Q: What does PET-OMAD-S (machine-learned potential) give for Mo₂WNi (Cmm2) (-0.8% uniaxial strain along [100])?
A: The volume is 14 Å³/atom.

Q: What does PBE give for theta-TaN (P6̄m2) (remark: without LO-TO splitting)?
A: The highest zone-center phonon is 533 cm-1.

Q: What does PBE give for wurtzite CdSe (P6₃mc) (+1.6% biaxial strain in the (11-20) plane)?
A: The energy relative to the unstrained cell is 3.151 meV/atom and the mean in-plane stress, positive in tension is 1.065 GPa.

Q: What does SevenNet-l3i5 (machine-learned potential) give for rhombohedral LaAlO3 (R-3c)?
A: The formation energy is -3.3 eV/atom.
Measurements on LaAlO3 (R-3c) find a formation enthalpy of -1801.6 kJ/mol (perovskite, 298 K).

Task: estimate the PW91 result for ordered Cd₀.₅Zn₀.₅Te (R3m).
Answer: computed band gap 0.6 eV

Q: What does PBEsol give for Ca4GeBr4 (P-43m)?
A: The lattice constant a is 6.772 Å, the density is 2.955 g/cm³ and the mean distance to the nearest neighbour is 2.910 Å.

Task: estimate the PET-OMat-S (machine-learned potential) result for ordered Ta₃Sn₀.₅Ge₀.₅ (Pm3̄) (+1% biaxial strain in the (001) plane).
Answer: energy relative to the unstrained cell 2.472 meV/atom and mean in-plane stress, positive in tension 2.197 GPa

Q: What does PBE give for Cu₃Pt₂ (I4/mmm)?
A: The density of states within about 0.2 eV of the Fermi level is 0.626 states/eV per atom.